With optB88-vdW//r²SCAN+rVV10, we obtain for the reaction O-H* + AlMe2(OiPr) → O-AlMe2* + iPrOH (AlMe2(OiPr) = isopropoxodimethylaluminium) at a full inhibitor layer of aniline (bound by aniline + OH* → C6H6N* + H2O; 4.5 per nm²) on amorphous Al2O3 with 7.2 OH per nm² (1.11 nm² cell) (remark: not checked against measurements; a higher saddle may lie on the way; one patch of a glass that a learned potential made; the slab has a lower form) an apparent activation energy relative to the separated reactants of 2.34 eV, a surface reaction barrier starting from the adsorbed state of 3.03 eV and a ΔE‡ shift of the TS level by the inhibitor (inhibited − uninhibited, best site on each) of 4.74 eV. With PBEsol (partly with r²SCAN force constants) + T-matrix and Boltzmann transport, we obtain for a hafnium-on-indium substitution (Hf_In) in zinc-blende indium(III) phosphide (+1 charge state, 1 × 10²⁰ defects per cm³, excluding phonon scattering by free carriers) (remark: the same calculation in r2SCAN missed its lab check on dopants that give free carriers; the defect's scattering is probably a little low) a κ_ph at T = 200 K of 32.7 W/(m·K), a κ_ph at T = 400 K of 18.2 W/(m·K) and a κ_ph at T = 600 K of 12.3 W/(m·K). Calculations on the mean line of the regular O atoms inside the amorphous SiO2 in a stack of SiO₂-on-GaN heterostructure with (11̄00) substrate orientation with r²SCAN ΔSCF on HSE06 geometries (remark: one small model of the interface) yield an O 1s core-level energy below the GaN valence band maximum, with one-point calibration to experiment of 530.36 eV. Calculations on tricarbonyl(trimethylenemethane)ruthenium adsorbed on bare Mo(110) (1.12 nm² cell) with transition-state theory on r²SCAN+rVV10 (remark: the adsorbed molecule has a nearly broken bond) yield an Arrhenius parameter E_a of molecular desorption at 250 °C of 5.88 eV, a log10 of the frequency factor for molecular desorption in s⁻¹ at 250 °C of 20.3, a decadic logarithm of the molecular desorption rate constant in s⁻¹ at 150 °C of -49.7, a decadic logarithm of the molecular desorption rate constant in s⁻¹ at 250 °C of -36.3, a decadic logarithm of the molecular desorption rate constant in s⁻¹ at 350 °C of -27.3 and a decadic logarithm of the molecular desorption rate constant in s⁻¹ at 450 °C of -20.8. With r²SCAN with HSE06 band edges + a polaron self-interaction correction, we obtain for an yttrium-on-lead substitution (Y_Pb) in tetragonal perovskite lead titanium oxide (remark: less sure for a partly filled d or f shell; the host's gap is unsure; this method missed its lab check) a (+/0) level relative to the valence band maximum of 2.96 eV and a (+/0) level's depth below the conduction band minimum of 0.09 eV. Calculations on Hf(OiPr)4 adsorbed on Ru(0001), with a quarter layer of O in hcp hollows (2×2) (adsorbed without dissociation, 0.57/nm²) with rev-vdW-DF2 (remark: not checked against measurements; counts from the monomer, though the vapour can be largely dimers) yield an E_ads (negative for stable adsorption) of -2.66 eV. Calculations on a polycrystalline fcc Cu BEOL interconnect line with a 0.5 nm non-conducting liner (trench depth = 2 × width, 295 K, diffuse wall scattering, grains as long as the line is wide) with PBEsol + a Boltzmann-Landauer line model (remark: not checked against measurements; some of the line model's inputs missed their lab checks; the grain boundaries' resistance may not be converged; the grain boundaries' resistance may depend on the cell) yield a resistance per unit length for a 8 nm wide trench of 994 Ω/μm, a resistance per unit length for a 10 nm wide trench of 501 Ω/μm, a resistance per unit length for a 15 nm wide trench of 152 Ω/μm, a resistance per unit length for a 20 nm wide trench of 67.3 Ω/μm and a resistance per unit length for a 50 nm wide trench of 5.99 Ω/μm. Calculations on the gas-phase dissociation GeCl2(OtBu)⁻ → GeCl2⁻ + OtBu with ωB97M-V//ωB97X-D3(BJ) (remark: not checked against measurements) yield a dissociation energy (T = 0 K) of 3.76 eV. Calculations on the gas-phase insertion NbH3Cp2 + SiH2 → NbH2(SiH3)Cp2 with ωB97M-V//ωB97X-D3(BJ) yield an Eckart κ(T) for the highest transition state at T = 100 °C of 1, an Eckart κ(T) for the highest transition state at T = 200 °C of 1, an Eckart κ(T) for the highest transition state at T = 300 °C of 1 and an Eckart κ(T) for the highest transition state at T = 400 °C of 1. With LAK + Boltzmann transport with a constant mean free path, we obtain for TaNi₂TeSe (No. 62) (r2SCAN-optimized geometry with lattice parameters b < a < c) (remark: the same calculation in r2SCAN missed its lab check; without dispersion, so weakly bound layers or chains may lie too far apart; so anisotropic that a polycrystal's value can lie far from the mean; numerically unsure, as it hardly conducts in one direction) an apparent carrier concentration from the magnitude of the mean Hall coefficient at 295 K of 1.68 ×10²² cm⁻³. With RPBE//rev-vdW-DF2, we obtain for dissociation of adsorbed SiHBr₂ into SiBr₂* and H* on Si-terminated TaSi₂(101̄2) (remark: not checked against measurements) a reaction energy at infinite separation of the adsorbed species of -0.08 eV. Calculations on the etch step (*N)2(*NH)SiF + H2O(g) + H2O(g) → (*N)2SiF(OH)···*NH2 + H2O(g) (H2O adding across the Si-N back bond (to *NH), with a second H2O as the proton's relay) on β-Si3N4(0001) with 6.0 NH2 and 6.0 NH per nm² (1.50 nm² cell) with r²SCAN+rVV10 (remark: this method missed its lab check on barriers; a lower path may exist) yield an E(TS) − E(adsorbed state) of 1.67 eV, an E_TS relative to the separated reactants of 0.67 eV and a reverse barrier from the adsorbed products of 0.60 eV. Calculations on a vacuum-separated Hf₀.₅Zr₀.₅O₂ (001) slab containing 2 cation planes and constructed from the non-centrosymmetric orthorhombic structure (space group Pca2_1) (polar c axis, alternating Hf/Zr layers, bare surfaces named for the polarization before relaxation) with one-shot HSE06 on r²SCAN+rVV10 orbitals and geometries (remark: not checked against measurements; the film left that phase as it relaxed, and what it became depends on the search; the k-mesh can miss a band edge) yield an ionization potential of the positively poled surface of 8.28 eV, an IP (P⁻ surface) of 8.28 eV, an electron affinity of the positive polar surface of 2.47 eV, an EA of the negatively polarized surface of 2.46 eV and a calculated energy band gap (counting any surface states) of 5.82 eV. Calculations on the gas-phase dissociative electron attachment e⁻ + SiH2Et → SiH2 + C2H5⁻ with r²SCAN-D4//ωB97X-D3(BJ) (remark: not checked against measurements) yield a thermodynamic threshold (T = 0 K) of 3.15 eV. Calculations on the reaction Ru(tmm)(CO)3 → Ru(tmm)(CO)2* + CO (Ru(tmm)(CO)3 = tricarbonyl(trimethylenemethane)ruthenium) on a-InGaZnO₄ slab with 6.9 surface OH per nm² (in-plane cell area 1.16 nm², pressure of the gas 10 Pa) with transition-state theory on ωB97M-V//r²SCAN+rVV10 (remark: not checked against measurements; one patch of a glass that a learned potential made; the slab has a lower form; with estimated vibrations) yield an E_a,des of the gaseous product at 250 °C (Arrhenius) of 0.12 eV and a log10 k in s⁻¹ for the product desorption step at 250 °C of 12.9. With PBE0-D3(BJ)//ωB97X-D3(BJ), we obtain for the product complex of the vapor-phase ligand redistribution WOCl₄ + Al(CH₃)₃ → WO(CH₃)Cl₃ + Al(CH₃)₂Cl (in the singlet electronic state) (remark: not checked against measurements) a H(298 K) − ΣH(free reactants, 298 K) of -139.7 kJ/mol. Calculations on B trapped at a vacancy in Co (cobalt) (No. 225) (spin-polarized, FM order) with PBEsol on rescaled RPBE geometries (remark: not checked against measurements) yield a log₁₀(N_vac/N_host) for a trapped B fraction of 0.5 at T = 100 °C of -23.4, a log₁₀(N_vac/N_host) for a trapped B fraction of 0.5 at T = 400 °C of -13.9 and a log₁₀(N_vac/N_host) for a trapped B fraction of 0.5 at T = 800 °C of -9.6. With HSE06 hybrid DFT, we obtain for interstitial As in zinc-blende CdS (F-43m) (with the pure elements as reservoirs) (remark: a lower state may be missing; the guest may have taken a host atom's site; not checked against measurements) a formation energy in the +3 charge state with the Fermi level at the valence band maximum of 0.09 eV and a formation energy in the -1 charge state with the Fermi level at the valence band maximum of 5.12 eV. Calculations on the Ruddlesden-Popper phase Sr₃Ti₂O₇ with 1 Ca substituted for Sr in a cell of 2 formula units (P1 space group, no applied stress) with r²SCAN+rVV10 (remark: not checked against measurements) yield a proportion of the valence band edge derived from oxygen states of 0.97 and a Ti contribution to the conduction band minimum of 0.94. With RPBE//rev-vdW-DF2, we obtain for SiCl₂I₂* → SiCl₂I* + I* on the Si-terminated tetragonal WSi₂(112) surface (remark: an adsorbate has partly split) an E_TS − E_IS, with the adsorbed reactant as initial state of 0.03 eV. Calculations on orthorhombic Pca2₁ Hf₀.₅Zr₀.₅O₂ ((011) film, -2% epitaxial strain, one Hf₁₆Zr₁₆O₆₄ SQS supercell) with r²SCAN+rVV10 yield a volumetric mass density of 8.451 g cm⁻³ and an effective polar phonon frequency of 323 cm-1. Calculations on N on As's site in cubic BAs (F-43m) (charge -1, 1 unpaired electron, N relaxed off the site, no free-carrier scattering, 1e20 defects/cm³) with HSE06 (partly with r²SCAN force constants) + T-matrix and Boltzmann transport (remark: the same calculation in r2SCAN missed its lab check on dopants that give free carriers; leaves out scattering by the defect's spin or reorientation; from a small supercell, whose images affect the defect strongly) yield a mean phonon-defect scattering rate at 1.5 THz (force-constant perturbation only) of 0.38 ns⁻¹, a mean phonon-defect scattering rate at 2 THz (force-constant perturbation only) of 1.3 ns⁻¹, a mean phonon-defect scattering rate at 3 THz (force-constant perturbation only) of 11 ns⁻¹, a mean phonon-defect scattering rate at 4 THz (force-constant perturbation only) of 63 ns⁻¹, a mean phonon-defect scattering rate at 6 THz (force-constant perturbation only) of 54 ns⁻¹ and a mean phonon-defect scattering rate at 8 THz (force-constant perturbation only) of 61 ns⁻¹. Calculations on a palladium-on-silicon substitution (Pd_Si) in 4H-silicon carbide (4H structure, defect on Si_h with net charge -1 and 3 unpaired electrons, carrier scattering not included, 1e20 defects per cm³) with PBEsol (partly with r²SCAN force constants) + T-matrix and Boltzmann transport (remark: the same calculation in r2SCAN missed its lab check on dopants that give free carriers; the defect's scattering is probably a little low; leaves out scattering by the defect's spin or reorientation; from a small supercell, whose images affect the defect strongly) yield a mean phonon-defect scattering rate at 2 THz (force-constant perturbation only) of 0.13 ns⁻¹, a mean phonon-defect scattering rate at 3 THz (force-constant perturbation only) of 0.72 ns⁻¹, a mean phonon-defect scattering rate at 4 THz (force-constant perturbation only) of 2.9 ns⁻¹, a mean phonon-defect scattering rate at 6 THz (force-constant perturbation only) of 70 ns⁻¹, a mean phonon-defect scattering rate at 8 THz (force-constant perturbation only) of 120 ns⁻¹ and a mean phonon-defect scattering rate at 12 THz (force-constant perturbation only) of 91 ns⁻¹. Calculations on substitutional Sn on Co sites at the Σ11 (113)[11̄0] symmetric tilt grain boundary of fluorite-type CoSi₂ (solute coverage of one atom per 0.94 nm²) with r2SCAN meta-GGA (remark: not checked against measurements; the host has moments that may be an artifact; the fracture surfaces are metastable) yield a Δ(2γ_int) per solute atom in the Rice-Wang model, solute in the as-cleaved position (negative = embrittling) of -2.98 eV, a Δ(2γ_int), solute left at its as-cleaved site of -0.51 J/m^2 and a surface binding energy of the solute with respect to a substitutional site in bulk CoSi₂, solute left in place on cleavage, negative for binding of -3.94 eV.